Simulation summary

At the hybrid DFT (HSE06) level, tetragonal Cl₆CsCuPdRb [I-4m2] (remark: doubtful: the cell and its end members may not have kept one structure) shows an energy of mixing from Cs2PdCuCl6 and Rb2PdCuCl6 in the I4/mmm structure of -8.777 meV/atom. According to Stillinger-Weber (force field), trigonal S₄SeTeZn₆ [P3m1] has a volume of 22 Å³/atom.